{"formula": "prereaction complex for the ligand exchange Ni(CH3)Cl(g) + Al(CH3)3(g) → Ni(CH3)2(g) + Al(CH3)2Cl(g)", "case": "triplet", "xc": "ωB97X-D3(BJ)", "C–Al Mayer BO (additional inter-reactant bond)": 0.68, "sum of Hirshfeld atomic charges Σq over the fragment from reactant 1 [e]": -0.11, "net unpaired spin population on the atoms from the first reactant": 1.79}
{"formula": "a-SiO2 (4.1 OH/nm²)", "case": "band of the Si-O stretch of OH bonded to Si (mixed with the bend of OH bonded to Si; motion of the slab's own bonds; the higher in wavenumber of 2 such; one mode per cell) at the reacting site before the step O-H* + O-Hf(NEtMe)3* → (O)2Hf(NEtMe)2* + HNEtMe (earlier: Hf(NEtMe)4 binds at O-H and loses NEtMe as HNEtMe), 1.5 nm² cell", "xc": "rev-vdW-DF2", "remark": "one small patch, and a learned potential made the glass", "average bond length for the stretching mode [Å]": 1.614}
{"formula": "monoclinic HfO2", "sg": "No. 14", "case": "Os on the Hf site, charge +2, spin 1, about C1 symmetry, nucleus: O with 1 Os at 1.97 Å and 2 Hf at 2.12 Å, 1.97 Å from the atom with the most spin", "xc": "HSE06", "¹⁷O hyperfine coupling (Axx + Ayy + Azz)/3 [MHz]": -4.48, "¹⁷O dipolar hyperfine coupling T (A∥ = a_iso + 2T) [MHz]": -4.12, "oxygen-17 quadrupole coupling constant (QCC) [MHz]": -5.82, "asymmetry parameter η": 0.34, "site spin magnetisation (Voronoi-cell integration) [electrons]": 0.054, "integrated s spin density inside the atomic PAW sphere [electrons]": 0.001}
{"formula": "SiH3Cl(ads) → SiH2Cl(ads) + H(ads) on iPr-amd-precovered (1.3 nm⁻²) Co/Si-terminated CoSi(100)", "case": "1.56 nm² cell, iPr-amd: N,N'-diisopropylacetamidinate", "xc": "optB88-vdW//rev-vdW-DF2", "remark": "the same calculation in rev-vdW-DF2 missed its lab check on clean surfaces' barriers; it may split as it lands", "forward activation barrier from the adsorbed reactant [eV]": 0.31}
{"formula": "ML NbOI2 (NbOI2 structure)", "case": "at +1% biaxial strain, relaxed from a polar start", "xc": "r²SCAN+rVV10", "remark": "this method missed its lab check", "metal-site polar displacement along the M–O chains [Å]": 0.148}
{"formula": "amorphous Ga-Zn oxide (Ga:Zn = 5:1)", "case": "O atom (bonded to 3 Ga and 1 Zn; 3.25 Å from the defect) at an O vacancy holding two H (charge +2; as one H on metal and a hydroxyl; the missing O was bonded to 3 Ga; nearest metals Ga at 1.9 Å, Ga at 2.0 Å, Ga at 2.1 Å, Zn at 3.0 Å and Ga at 3.1 Å)", "xc": "LAK on r²SCAN geometries", "remark": "such values missed their lab check; a learned potential made the glass", "¹⁷O quadrupolar coupling constant C_Q [MHz]": 2.72}
{"formula": "supported Cu_4 cluster on θ-TaN(0001) terminated by a complete NH layer at the next N positions", "case": "unreacted with the surface", "xc": "RPBE", "remark": "the same calculation in r2SCAN+rVV10 missed its lab check; another search's cluster is lower in this method; rests on an intact structure that is metastable against reacting with the surface; the flat form may be barely stable, or a saddle; an idealized termination", "energy difference between heaped or upright and flat-lying structures (former minus latter) [eV]": -1.76}
{"formula": "beta-SiC", "case": "Co on the C site, charge +2, 1 unpaired electron, Co relaxed off the site, like an interstitial beside a vacancy", "xc": "PBEsol", "remark": "from a small supercell, whose images affect the defect strongly; the force constants are rough; sensitive to a small gap between the defect's levels", "minimum principal value of the onsite force-constant tensor Φii of the cobalt atom [eV/Å²]": 9.5, "intermediate principal value of the onsite force-constant tensor Φii of the cobalt atom [eV/Å²]": 19.8, "maximum principal value of the onsite force-constant tensor Φii of the cobalt atom [eV/Å²]": 20.4}
{"formula": "reaction of [Ce(H3SiO4)(H2O)7]³⁺ with H3SiO4⁻ in water to give [Ce(H3SiO4)2(H2O)6]²⁺ and H2O", "case": "ligand, in any protonation state: silicate", "xc": "LC-ωPBE-D3(BJ)/SMD//B3LYP-D4 with no outer waters", "remark": "the same calculation in ωB97M-V/SMD missed its lab check; the method's mean absolute error on like measurements is 10.4 log units", "base-10 logarithm of the binding constant K at 25 °C": 20.8}
{"formula": "clean Mo(110)", "case": "ordered monolayer of the thiol C6HF5S (R-SH → RS* + ½ H2, R = pentafluorophenyl), 2.86 molecules per nm², 1 per cell", "xc": "BEEF-vdW on rev-vdW-DF2 geometries", "remark": "this kind of calculation missed its lab check; such changes were mostly too negative; a packing with broken molecules is lower, so the layer may not last", "work function difference (coated minus uncoated) [eV]": 0.26}
{"formula": "slab of Si(110) whose top-layer atoms are each capped with one F", "case": "etch step Cl2(g) → Cl (on a further Si and its neighbour Si) + Cl (on the site's own Si), with the surface's Si-Si parted (the first reaction of Cl2 near the Si-Si chain bond of (*Si)(*SiF)2SiF), 1.25 nm² cell", "xc": "r²SCAN+rVV10", "remark": "this method missed its lab check on barriers; a higher saddle may lie on the way; another bond may react more easily", "activation energy Ea with respect to the adsorbed reactant state [eV]": 0.68, "barrier height relative to the separated reactants [eV]": 0.41, "reverse activation energy [eV]": 1.58, "overall Ea (max. rise from any state to a later state) [eV]": 0.68}
{"formula": "reaction Ni(CH3CH(CH3)NCHCHNC(CH3)CH3)(iPr-dad)* → Ni(iPr-dad)* + CH3CH(CH3)NCHCHNC(CH3)CH3* on Ni(111)", "case": "iPr-dad: 1,4-diisopropyl-1,4-diazabutadiene", "xc": "r²SCAN+rVV10//rev-vdW-DF2", "remark": "the same calculation in rev-vdW-DF2 missed its lab check; its magnetic state may differ from rev-vdW-DF2's; close to its periodic image, so may depend on the cell's size; the saddle has no imaginary mode on a rigid slab", "forward activation barrier from the adsorbed reactant [eV]": 1.28}
{"formula": "short-circuited Pt(111)/wurtzite AlN(0001)/Pt(111) capacitor", "case": "8 cation planes thick, fcc Pt strained to fit the film, abrupt single-domain model, with 2/3 N added for each outermost cation at its top interface, polarized toward the top interface", "xc": "TASK on r²SCAN+rVV10 geometries", "remark": "not checked against measurements; an electrode reconstructed; an electrode reconstructed in the reference capacitor", "change in electron barrier height at the top interface relative to the stoichiometric interface [eV]": -0.25}
{"formula": "wurtzite Al0.67Sc0.33N containing 16.7 at.% yttrium relative to total cations", "case": "(0001) film at +2% biaxial strain, one quasi-random Al24Sc16Y8N48 cell, uniform polarization reversal through the layered hexagonal structure", "xc": "PBEsol", "Ps along c (ΔP/2) [μC cm⁻²]": 66.2}
{"formula": "tetragonal AlInP2", "sg": "No. 115", "case": "Ba on the Al site", "xc": "HSE06", "remark": "a charge may not be stable; a further charge may be stable; not checked against measurements", "highest stable charge q [e]": 2}
{"formula": "cubic Y2O3", "case": "Ge on the Y site, on the Y site with 6 O neighbours at a mean 2.28 Å, net spin 0 μB at charge +1 and 1 μB at charge 0", "xc": "HISS", "remark": "one charge is never the lowest (negative U); from an extrapolated curve; such values missed their lab check", "reorganization energy in charge state 0, from the optimized geometry of charge state +1 [eV]": 2.04}